Simulation summary

| Crystal | Space group | Case | Theory | Remark | Result |
|---|---|---|---|---|---|
| subsurface interstitial N under the Al/Ir-terminated IrAl(110) surface | - | the most weakly bound atom of an adsorbed layer of 5.9 N atoms/nm² (3 per cell), with the others left on the surface, most stable site 2.15 to 4.3 Å deep | BEEF-vdW on rescaled rev-vdW-DF2 geometries | the same calculation in rev-vdW-DF2 missed its lab check on pure metals; the layer reconstructs the surface, and other reconstructions may be lower; a whole plane shifted sideways, so it may depend on the slab's size; reference state: metastable, as a structure with two adatoms bonded lies lower | relative energy vs. surface N 2.47 eV |
| interstitial H in amorphous In-Nb oxide (In:Nb = 5:1) | - | - | HISS | a learned potential made the glass; not checked against measurements; leaves out levels buried in the valence band; some of its traps are shallow in r2SCAN, and may ionise in a larger cell | standard deviation over sites of the occupied Kohn-Sham defect level, charge -1, hydroxyl beside two trapped electrons 0.36 eV |
| SiO2(101) (α-cristobalite, 4.9 single silanols/nm²) | - | band of the rock of CH3 bonded to Ga (mixed with the motion of the slab's own bonds; 4 modes per cell) at the reacting site after the step O-SiMe3* + GaMe3 → O-GaMe2* + SiMe4 (earlier: SiMe3(NMe2) binds at O-H and loses NMe2 as HNMe2), 1.6 nm² cell | DFT (PBEsol) | not checked against measurements; the product may have lower forms; less sure, as it couples to atoms that were held; rough, from few k-points | infrared band strength per cell, summed over the two in-plane axes 380 km/mol |
| clean Si0.5Ge0.5(001)-(2×1) surface | - | band of the symmetric Si-H stretch of SiH2 bonded to two Si (one mode per cell) at the reacting site after the step Si2H6(g) → Si2H5* + H* (at the two atoms of one dimer (bare Si and bare Si)), 2.5 nm² cell | r²SCAN+rVV10 | the product may have lower forms | harmonic frequency 2179 1/cm; anharmonic wavenumber ν̃_anh (Morse approximation) 2100 1/cm; harmonic frequency ω of the deuterated analog (D for H) 1559 1/cm |
| gas-phase ion-pair formation e⁻ + GeH2(NMe2) → GeH2⁻ + NMe2⁺ (rearranged) + e⁻ | - | - | PBE0-D3(BJ)//ωB97X-D3(BJ) | not checked against measurements | Eth (thermochemical, 0 K) 6.86 eV |
| hydroxyl-covered anatase TiO2(001) with a terminal OH density of 4.7 × 10¹⁴ cm⁻² | - | I atom (bonded to Ti of the surface) of reacted SiH2I2 (split into H2ISi (on O) and I (on Ti)), coverage 0.78 per nm² | HSE06 ΔSCF on r²SCAN+rVV10 geometries | not checked against measurements; the real surface's full reconstruction is left out; other products may be lower | ΔBE(I 3d5/2) vs. I bonded to Si in SiH2I2(g) -2.44 eV |
| amorphous gallium-zinc oxide (1:5 Ga:Zn) | - | Ga atom (with a share of the trapped electrons; neighbours O at 1.85, 1.86 and 1.95 Å; nearest metal Zn at 2.45 Å; 1.65 Å from the defect) at an O vacancy (charge 0; the missing O was bonded to 1 Ga and 2 Zn; nearest metals Zn at 1.6 Å, Zn at 1.6 Å, Ga at 1.6 Å, Zn at 3.2 Å and Zn at 3.4 Å) | r2SCAN meta-GGA | such values missed their lab check; a learned potential made the glass | gallium-71 quadrupolar coupling C_Q 17.8 MHz; ηQ 0.64 |
| reaction Ti(cyclo[CCHCHCHCH])Cl3* → TiCl3* + cyclo[CCHCHCHCH]* on Si-terminated C49-TiSi2(021) (axes a < c < b) | - | - | r²SCAN+rVV10//rev-vdW-DF2 | the same calculation in rev-vdW-DF2 missed its lab check; the saddle has no imaginary mode on a rigid slab; a much lower path may exist; DFT didn't follow the whole path | Ea from the adsorbed reactant 1.30 eV |
| monoclinic zirconia | - | substitutional ruthenium impurity at the zirconium site (RuZr), charge +2, spin 1, about C1 symmetry, nucleus: Zr with 7 O at 2.04 to 2.27 Å, 3.45 Å from the atom with the most spin | r²SCAN on HSE06 geometries | the ground state is unsure | Voronoi atomic spin population ρ 0.003 electrons |
| pristine Ru(0001) | - | C atom (in C14H18Ru; bonded to 2 H and 2 C; one of 2 alike) of reacted Ru(EtCp)2 (rearranged), coverage 0.99 per nm² | r²SCAN ΔSCF on r²SCAN+rVV10 geometries | not checked against measurements; other products may be lower; the hole is probably overscreened in this small cell; a charge-transfer final state, so the main line may lie higher | core-level C 1s binding-energy shift (relative to C bonded to 2 H and 2 C in gaseous Ru(EtCp)2, after adding the adsorbate-free surface's work function) 0.20 eV; final-state (screening) part of the C 1s shift (relative to C bonded to 2 H and 2 C in gaseous Ru(EtCp)2, after adding the adsorbate-free surface's work function) -1.41 eV |
| amorphous gallium-zinc oxide (2:1 Ga:Zn) | - | Zn atom (with a share of the trapped electrons; neighbours O at 1.98, 2.06 and 2.22 Å; nearest metal Ga at 2.49 Å; 3.62 Å from the defect) at an O vacancy holding one H (charge -1; as H on metal; the missing O was bonded to 2 Ga and 1 Zn; nearest metals Ga at 1.7 Å, Zn at 2.0 Å, Ga at 2.5 Å, Zn at 3.0 Å and Ga at 3.1 Å) | LAK ΔSCF on r²SCAN geometries | not checked against measurements; a learned potential made the glass; metals trap two of the electrons; without the cell's charged background, about 0.2 eV higher per unit of positive charge | Zn 2p chemical shift in binding energy, referenced to the average of all Zn sites in the defect-free film 0.02 eV |
| amorphous SnO2 with one added Rh atom | - | charge +3, mean over cells' lowest sites | r2SCAN meta-GGA | a learned potential made the glass; charge or spin leaves the guest in some cells | Bader effective charge of Rh, positive for electron loss 1.48 e; total magnetization 1 μ_B |
| pristine GaAs (110) facet | - | N atom (bonded to 2 C and Ta; one of 4 alike) of intact adsorbed Ta(NMe2)5, coverage 0.74 per nm² | r²SCAN+rVV10 | - | internuclear distance of the nitrogen-carbon bond 1.45 Å; internuclear distance of the nitrogen-tantalum bond 2.02 Å; height along the surface normal, measured from the adsorbate-free slab's topmost heavy atom 3.1 Å |
| rock-salt magnesium oxide | - | substitutional sodium impurity at the magnesium site (NaMg), charge 0, spin 1/2, about Cs symmetry, nucleus: Na with 6 O at 2.17 to 2.23 Å, part of the defect, 2.23 Å from the atom with the most spin | r²SCAN on HSE06 geometries | HSE06, which gave the structure, may spread the hole too far; its structure isn't quite that of the measured centre | e²qQ/h for ²³Na 0.88 MHz; Voronoi atomic spin population ρ 0.002 electrons |
| aqueous Si-Ge scission with F⁻ as the etching species (Si(OH)3-Ge(GeH3)3 cluster for SiGe) | - | 3 further explicit waters, etchant at 1 mol/L, associative path | LC-ωPBE-D3(BJ)/SMD//B3LYP-D4 | this method missed its lab check | ΔG(separated reactants → product complex) at 25 °C -47.4 kJ mol⁻¹ |
| amorphous Nb2O5 with one added Ir atom | - | charge +3, Fermi level at mid-gap, mean over cells' lowest sites | r²SCAN+rVV10 on r²SCAN geometries | not checked against measurements; a learned potential made the glass; the glass settled further in some cells | solution energy with bulk iridium as the reference state 0.44 eV; insertion energy relative to an isolated Ir atom -7.14 eV |
| otherwise H-terminated Si(110) | - | band of the symmetric As-H stretch of AsH2 bonded to Ge (mixed with the Si-H stretch of SiH bonded to three Si; one mode per cell) at the reacting site after the step AsH3(g) → AsH2* + H* (at two bonded surface atoms (bare Ge and bare Ge)), 1.3 nm² cell | rev-vdW-DF2 | the product may have lower forms | avg. bond length (stretching bonds) 1.536 Å |
| sapphire (alumina) | - | carbon-fluorine pair (CAl–FO), charge +3, spin 1/2, about C1 symmetry, nucleus: Al with 6 O at 1.83 to 2.00 Å, 1.88 Å from the atom with the most spin | r²SCAN on HSE06 geometries | the isotropic part lacks core polarization | isotropic component of the aluminum-27 hyperfine interaction -22.2 MHz; ²⁷Al anisotropic hyperfine constant b (A∥ = a + 2b) 0.71 MHz |
| first saddle point on the aqueous acid-hydrolysis path with H3O⁺ for Ge-O bond cleavage in the GeO model cluster Ge(OH)-OGeOH | - | 3 further explicit waters, etchant at 1 mol/L, associative path; at this point: Ge-O forms | B3LYP-D4/C-PCM | - | d(Ge–O) for the bond to the leaving group 1.820 Å; magnitude of the imaginary vibrational frequency 44 1/cm; bond-forming Ge–O distance 3.232 Å; bond angle between the attacking and departing groups 77 deg |
| zinc-blende cadmium telluride | - | phosphorus-vacancy pair (PTe–VTe), charge +1, atom: Te with 4 Cd at 2.76 to 2.88 Å, 4.7 Å from the defect | PBEsol ΔSCF on r²SCAN geometries | such values missed their lab check, which had only other elements | Te 3d BE shift vs. pristine crystal 0.38 eV |
| InGaZnO4 (IGZO) | P2/m, No. 10 | fluorine-tungsten pair (FO–WIn), with its cations ordered, on the In site with 6 O neighbours at a mean 2.19 Å and the O site with 1 Ga + 3 In neighbours at a mean 2.15 Å, net spin 1 μB at charge +3 and 2 μB at charge +2 | DD-r²SCAN | the pair isn't bound at some charges; such values missed their lab check | vertical emission energy for radiative capture of an electron by the defect in charge state +3 0.07 eV; vertical optical ionization energy, electron to the conduction band, initial charge state +2 2.38 eV; vertical transition energy for radiative hole capture, initial charge state +2 1.71 eV; vertical valence-band-to-defect transition energy, initial charge +3 4.01 eV |
| HfO2 (hafnium oxide) | Pca21, No. 29 | strontium-hydrogen pair (Sr_Hf–H_i), charge -3, C1 symmetry, local vibrational mode: the 3rd highest of 3 | r2SCAN meta-GGA | - | fraction of the mode's kinetic energy localized on the defect's H atom 0.93; squared amplitude of the normalised mass-weighted eigenvector on one O atom at a distance of 2.28 Å from the defect H 0.02; squared amplitude of the normalised mass-weighted eigenvector on one O atom at a distance of 2.20 Å from the defect H 0.02 |
| elementary step Al(CH3)2Cl* → Al(CH3)Cl* + CH3* over the Al termination of Al3Ta(110) in the presence of preadsorbed tantalum (17.9 atoms/nm²) | - | 1.4 nm² cell | harmonic transition-state theory on r²SCAN+rVV10//rev-vdW-DF2 | the same calculation in rev-vdW-DF2 missed its lab check on clean surfaces' barriers; a bond is so stretched that an adsorbate may be little more than its pieces; an adsorbed state may be short-lived; it may split as it lands; no saddle, as the path falls straight to the products; may be too fast, as any rise to the separated fragments isn't counted; further bonds break past the saddle | decadic logarithm of the forward rate coefficient in s⁻¹ at 200 °C 12.4; decadic logarithm of the forward rate coefficient in s⁻¹ at 300 °C 12.5; decadic logarithm of the forward rate coefficient in s⁻¹ at 400 °C 12.5 |
| WC (tungsten carbide) | P-6m2, No. 187 | dissolved Rh, rich limits set by the pure elements or spontaneous vacancies, ignoring other compounds | r2SCAN meta-GGA | this method missed its lab check; this route is in doubt | activation energy for C-vacancy-mediated diffusion at equilibrium under W-rich conditions, referenced to the most stable site 9.83 eV; C-rich equilibrium activation enthalpy of diffusion via V_C, with its most stable site as the zero of energy 11.22 eV |